Computed values

Zn2Pd2Sr (I4/mmm, no. 139) by DFT-r2SCAN -> formation energy -0.56 eV/atom
Ac2Ir (Pnma) by DFT-r2SCAN -> formation energy -0.66 eV/atom
Al19Rh6 (C2/m, no. 12) by DFT-r2SCAN -> formation energy -0.66 eV/atom
pyrochlore Y2Ge2O7 (Fd-3m) by DFT-r2SCAN -> formation energy -2.85 eV/atom
ZrNiAu (Pnma) by DFT-r2SCAN -> formation energy -0.50 eV/atom
FeNb4Si (P4/mcc, no. 124) by DFT-r2SCAN -> formation energy -0.26 eV/atom
NaKSi2O5 (P21/c, no. 14) by DFT-r2SCAN -> formation energy -2.74 eV/atom
V15AuC8 (Cm) by DFT-r2SCAN -> formation energy -0.43 eV/atom
SrAgTeF (P4/nmm) by DFT-r2SCAN -> formation energy -2.15 eV/atom
Sr3Cu4Ge4 (Immm) by DFT-r2SCAN -> formation energy -0.33 eV/atom
Nb3Se4 (P63/m, no. 176) by DFT-PBEsol -> formation energy -0.94 eV/atom
CsNiAsO4 (R-3) by DFT-HSE06 -> formation energy -1.59 eV/atom